Calculated properties

## (0001) Na₃ScBr₆ surface (P3̄1c), 12.9 Å thick layer
r²SCAN results
VBM depth below vacuum: 7.92 eV

## NiCoSi$_{4}$ (Pmmn), Ru$_{Co}$ center, 1 of 4 replaced
WC results
D(E) averaged from about 0.4 eV below to about 0.4 eV above E$_{F}$: 0.241 states/eV per atom

## UCsO$_{3}$Br (P2$_{1}$/m)
GGA-PBEsol results
bulk modulus K: 24 GPa

## Mo$_{2}$WV$_{2}$ (R$\bar{3}$m)
r2SCAN+SOC results
D(E) averaged from about 0.2 eV below to about 0.2 eV above E$_{F}$: 0.560 states/eV per atom

## La2PdAgGe2 (P-6m2), (11-20) surface, 8.8 Å film
HSE results
remark: doubtful: it includes the strain energy of another functional's geometry
E$_{surf}$: 1.19 J m⁻²

## Y6MnSn2 (P-62m), (10-10) surface, 7.0 Å film
r²SCAN results
magnetization M: 0.02 μB per atom

## Ba2CdB2O6 (C2/m), (100) surface, 8.5 Å film
vdW-DF-cx results
remark: doubtful: it includes the strain energy of another functional's geometry
E$_{surf}$: 0.88 J m⁻²

## L12 Fe$_{3}$Ge, Ir$_{Fe}$ center, 1 of 24 replaced
GGA-PBEsol results
D(E) averaged from about 0.4 eV below to about 0.4 eV above E$_{F}$: 0.913 states/eV per atom
electron spin polarization in an energy window around E$_{F}$: -53.36 %
largest on-site spin moment: 2.225 Bohr magnetons

## cubic Rb2TiF6 (Fm-3m), neutral Ti vacancy, 36-atom cell
GGA-PBEsol results
cell spin magnetic moment: 2 Bohr magnetons
largest on-site spin moment: 0.589 Bohr magnetons

## Mo$_{3}$V$_{2}$HfSi$_{3}$ (Amm2)
BEEF-vdW results
ΔE$_{f}$: -0.43 eV per atom

## Fr2TaCl6 (Fm-3m)
r2SCAN+SOC results
D(E) averaged from about 0.2 eV below to about 0.2 eV above E$_{F}$: 1.067 states/eV per atom

## TaFePt2 (I4/mmm), neutral Ta-on-Pt antisite, 36-atom cell
r2SCAN+rVV10 results
D(E) averaged from about 0.4 eV below to about 0.4 eV above E$_{F}$: 0.539 states/eV per atom
electron spin polarization in an energy window around E$_{F}$: -25.07 %
cell spin magnetic moment: 22.96 Bohr magnetons
largest on-site spin moment: 2.917 Bohr magnetons

## Ti2In2N (R-3m), neutral N interstitial, 35-atom cell, from the pure elements
r²SCAN results
defect formation energy: 0.15 eV

## Bi$_{4}$Sc$_{5}$Se (I4/mmm), (001) face, 14.6 Å slab
r²SCAN results
average nearest-neighbour interatomic distance: 2.864 Å
height difference between the highest and lowest nuclei in the film: 11.99 Å
min. internuclear distance: 2.781 Å

## ordered Sn$_{0.5}$Ge$_{0.5}$S$_{0.75}$Se$_{1.25}$, Al$_{Ge}$ center (next to 2 S and 4 Se) in a sheet, 1 of 4 replaced
r²SCAN results
lattice constant a: 6.368 Å
lattice parameter b: 7.220 Å
vertical distance between the top and bottom atoms: 3.139 Å
average distance from the dopant site to its 6 nearest neighbors: 2.546 Å
areal strain based on area per atom: -1.010 %

## SrSi2-type BaSi$_{2}$, Ga$_{Si}$ center, dopant: Ga, 6.25%
r²SCAN results
remark: doubtful
average distance from the dopant site to its 3 nearest neighbors: 2.516 Å

## B$_{4}$PAsSb$_{2}$ (R3m), (11$\bar{2}$0) face, 7.0 Å slab
DFT-LDA results
calculated minimum direct band gap: 0.648 eV

## BaAg3Sb2 (C2/m), (110) surface, 13.2 Å film
HSE results
work function Φ: 3.51 eV

## LaBS$_{3}$ (P2$_{1}$/m)
r²SCAN results
average electron effective mass: 0.94 m₀

## IrPTe (P2$_{1}$3), V$_{Ir}$[0] center, 24-site supercell, all Δμ = 0 relative to the elemental phases
GGA-PBEsol results
defect formation energy: 4.11 eV

## IrLaSbO (P4/nmm)
vdW-DF-C09 results
D(E) averaged from about 0.2 eV below to about 0.2 eV above E$_{F}$: 0.333 states/eV per atom

## CuNiYLa (Amm2), (010) face, 11.3 Å slab
r²SCAN results
average nearest-neighbour interatomic distance: 2.717 Å
height difference between the highest and lowest nuclei in the film: 9.530 Å
min. internuclear distance: 2.550 Å

## Bi$_{2}$SnY$_{4}$ (I$\bar{4}$2d), C$_{i}$[0] center, simulation box of 28 atoms
HSE12 results
D(E) averaged from about 0.4 eV below to about 0.4 eV above E$_{F}$: 0.607 states/eV per atom

## CuAsSe (Pnma), Cu$_{i}$[0] center, 24-site supercell, all Δμ = 0 relative to the elemental phases
r2SCAN+SOC results
defect formation energy: 1.33 eV